{"formula": "4H-carborundum", "case": "Cd atom occupying a Si lattice site, substitutional site 2b, coordination number 4 with C ligands, mean bond length at the site 1.89 Å", "xc": "HSE06 hybrid DFT", "minimum Cd–C interatomic distance in charge state -2 [Å]": 2.14, "off-centre displacement of the Cd atom at charge -2 [Å]": 0.01}